First-principles data

wurtzite AlN (P63mc), Ga on Al's site next to Li on Al's site, charge +1, spin 3/2, about Cs symmetry, nucleus: N with 3 Al at 1.87 Å and 1 Li at 2.01 Å, 3.28 Å from the atom with the most spin by HSE06 → isotropic ¹⁴N hyperfine coupling a 5.51 MHz, axial ¹⁴N hyperfine coupling b (A∥ = a + 2b) 3.58 MHz, quadrupole coupling eQVzz/h of ¹⁴N 1.40 MHz, field-gradient asymmetry η 0.01, net spin on the atom (in its Voronoi cell) 0.259 electrons, net s spin on the atom (in its PAW sphere) 0.009 electrons
hexagonal boron nitride, Mg replacing B adjacent to H at an interstitial site (Mg_B–Hᵢ), at the measured lattice, charge -1, spin 1/2, about Cs symmetry, nucleus: N with 1 H at 1.02 Å, 2 B at 1.44 Å and 1 Mg at 2.17 Å, 3.69 Å from the atom with the most spin by DD-PBE0 on HSE06 geometries (remark: this charge is never the stable one) → isotropic ¹⁴N hyperfine coupling a 8.45 MHz, axial ¹⁴N hyperfine coupling b (A∥ = a + 2b) 1.51 MHz, quadrupole coupling eQVzz/h of ¹⁴N -1.58 MHz, net spin on the atom (in its Voronoi cell) 0.028 electrons
α-gallium nitride, Sc replacing Ga adjacent to interstitial N (Sc_Ga–Nᵢ), charge +1, spin 1, about Cs symmetry, nucleus: N with 1 N at 1.26 Å, 2 Ga at 1.98 Å and 1 Sc at 2.59 Å, part of the defect, 1.26 Å from the atom with the most spin by PBEsol on HSE06 geometries → isotropic ¹⁴N hyperfine coupling a 6.74 MHz, axial ¹⁴N hyperfine coupling b (A∥ = a + 2b) 8.40 MHz, quadrupole coupling eQVzz/h of ¹⁴N 0.55 MHz, net spin on the atom (in its Voronoi cell) 0.668 electrons